N1 Ta2 in P3̄m1, No. 164, freestanding 0.62-nm-diameter nanowire oriented along the [101̄0] direction, wire stoichiometry Ta₈N₄, 12-atom 1D unit cell, alternative spin state, summed moment 0.84 μB/cell, max. local moment 0.12 μB; PBEsol on rescaled r²SCAN geometries (remark: not checked against measurements; another spin state competes); ballistic conductance per cross-sectional area (300 K, current along the wire): 0.651 ×10¹⁵ S/m²